The initial uptake of tricarbonyl(trimethylenemethane)ruthenium after the inhibitor pyrrole (100 Pa; a full layer wherever it stays) on bare TiN(100) vs. a-SiO₂, σ(OH) = 4.1 nm⁻² (precursor at 10 Pa) was studied in transition-state theory on r2SCAN+rVV10 (no better than guessing on published processes) (remark: this method missed its lab check on sticking probabilities; first steps on ideal surfaces, not a film's selectivity; one patch of a glass that a learned potential made; the limits are for a further step that takes 1 s or no time; the reference surface relaxed to a lower form; the slab has a lower form; this approach missed its lab check on selectivity; uptake on SiO2 is rough; uptake on TiN(100) is rough), where its lower limit of log10(uptake rate on TiN(100) / uptake rate on SiO₂) at 150 °C equals -16.5, its lower limit of log10(uptake rate on TiN(100) / uptake rate on SiO₂) at 250 °C equals -13.9, its lower limit of log10(uptake rate on TiN(100) / uptake rate on SiO₂) at 350 °C equals -11.8, its upper limit of the common logarithm of the ratio of the uptake rate on the (100) surface of TiN to that on SiO₂ at 150 °C equals -10.1, its upper limit of the common logarithm of the ratio of the uptake rate on the (100) surface of TiN to that on SiO₂ at 250 °C equals -6.9 and its upper limit of the common logarithm of the ratio of the uptake rate on the (100) surface of TiN to that on SiO₂ at 350 °C equals -3.8. Within hybrid DFT (HSE06), V_Ge near the SiO₂/Si₀.₇₅Ge₀.₂₅(001) interface with Si₀.₇₅Ge₀.₂₅ coherently strained to Si (2.1 Å into the Si0.75Ge0.25 from interface 1, at a site bonded to 1 Ge + 3 Si, Fermi level at the VBM of Si0.75Ge0.25, against Ge) (remark: one site in one model; the defect moves or rebonds away from this site; includes a wider rearrangement of the stack; not checked against measurements) is found to have an E^f (q = 0) of 1.94 eV. An In atom (neighbours O at 2.15, 2.17, 2.18, 2.18, 2.22 and 2.22 Å; nearest metal In at 3.14 Å; 2.91 Å from the defect) at interstitial H (charge +1; as a hydroxyl; nearest metals In at 2.5 Å, In at 2.6 Å, In at 2.8 Å, In at 2.9 Å and In at 2.9 Å) in amorphous In-Ga-Zn oxide (In:Ga:Zn = 10:1:1) was studied in HSE06 ΔSCF on r2SCAN geometries (remark: not checked against measurements; a learned potential made the glass; the structure isn't a minimum in HSE06; includes a lasting rearrangement of the glass; without the cell's charged background, about 0.2 eV higher per unit of positive charge), where its In 3d BE shift vs. mean In BE of the defect-free film equals -0.31 eV. Within r2SCAN+rVV10//rev-vdW-DF2, loss of one H atom from adsorbed CH₃CH₂CH₂C to the surface, forming CH₃CH₂CHC* and H*, on Al-terminated Al₃Ti(110) (remark: the same calculation in rev-vdW-DF2 missed its lab check) is found to have an activation barrier relative to the adsorbed reactant of 0.56 eV. A Cl atom (bonded to Al and 2 Ni of the surface) of reacted PCl3 (split into P (on Al and Ni) and 3 × Cl (on Al and Ni)) on clean (110)-oriented NiAl surface (coverage 1.08 per nm²) was studied in PBEsol ΔSCF on r2SCAN+rVV10 geometries (remark: not checked against measurements; other products may be lower), where its Cl 2p3/2 binding energy shift relative to Cl bonded to P in gas-phase PCl₃ (work function of the adsorbate-free surface added) equals -2.55 eV. the gas-phase protolysis InF3 + N2H4 → In(NH2NH)F2 + HF was studied in ωB97X-D3(BJ), where its length of the newly formed In–N bond in the first product equals 1.98 angstrom, its Mayer bond order (MBO) of the newly formed In–N bond in the first product equals 1.13, its partial atomic charge (Hirshfeld) on In in product 1 equals 0.86 e, its H–F internuclear separation for the new bond in the second-listed product equals 0.93 angstrom and its H-F Mayer BO (bond formed, product 2) equals 0.97. Within ωB97M-V/SMD//B3LYP-D4 with no outer waters and a literature proton hydration energy, the aqueous-phase deprotonation step [Ga(C₂H₆O₇P₂)(OH)(H₂O)₃] → [Ga(C₂H₅O₇P₂)(OH)(H₂O)₂]⁻ + H₂O + H⁺ (ligand, in any protonation state: 1-hydroxyethane-1,1-diphosphonate) (remark: this method missed its lab check; the method's mean absolute error on like measurements is 4.1 log units) is found to have an acid dissociation exponent at 25 °C of 0.4 and a standard Gibbs free energy of reaction at 25 °C of 2.1 kJ/mol. Within DFT (r2SCAN), an O atom (neighbours Ga at 1.88 Å (which has 4 O), Zn at 1.97 Å (4 O), In at 2.06 Å (4 O); 2.78 Å from the defect) at an O vacancy (charge +2; the missing O was bonded to 3 In and 1 Ga; nearest metals Ga at 2.1 Å, In at 2.3 Å, In at 2.4 Å, In at 2.5 Å and Zn at 3.1 Å) in amorphous InGaZnO4 (remark: such values missed their lab check; a learned potential made the glass; includes a lasting rearrangement of the glass; the sign means little, as η is near 1) is found to have an electric quadrupole coupling constant C_Q of the O-17 nucleus of -3.85 MHz and a quadrupolar asymmetry of 0.93. polar orthorhombic (Pca21) ZrO₂ with Be on 3.12% of the cation sites and compensating vacancies on 1.56% of the O sites (stress-free, one quasi-random Zr31BeO63 cell, single domain, axis 1 the long one and 3 along the polarization as counted from fluorite) was studied in hybrid DFT (HSE06) (remark: not checked against measurements), where its elastic modulus C44 equals 80 GPa, its elastic modulus C55 equals 55 GPa and its elastic modulus C66 equals 107 GPa. A substitutional palladium impurity at the molybdenum site in 2H-molybdenum disulfide (space group P6₃/mmc) was studied in hybrid DFT (HSE06) (remark: a less sure level; a lower state may be missing), where its ZPL of the conduction-band-to-defect transition (initial charge state 0) equals 0.88 eV, its reorganisation energy λ for electron capture by a centre of charge 0 equals 0.14 eV, its mean phonon energy of the q → q − 1 electron-capture transition with q = 0 equals 26 meV, its lower bound on the Huang–Rhys factor S for electron capture in charge state 0 equals 5.3, its classical electron capture barrier for charge state 0 equals 1.02 eV and its Eem (radiative e⁻ capture, initial charge 0) equals 0.74 eV. Within ωB97M-V without VV10//ωB97X-D3(BJ), gaseous IrCp(C2Me2)(CO) (name: (2-butyne)(carbonyl)(cyclopentadienyl)iridium) (remark: not checked against measurements) is found to have an α_iso (static, electronic) of 22.4 Å^3. Within r2SCAN+rVV10 on rescaled rev-vdW-DF2 geometries, substitutional As at the Ni site 0.1 Å below the Ni/Si-terminated NiSi(010) surface (axes b < a < c, As relaxes off the site) (remark: the same calculation in rev-vdW-DF2 missed its lab check on pure metals) is found to have an E_f(As_Ni) vs. AsH₃(g) − 3/2 H₂(g) and FM solid Ni of -0.51 eV and a seg. energy (ref. like site at depth 5.0 Å, negative favors this site) of -3.67 eV.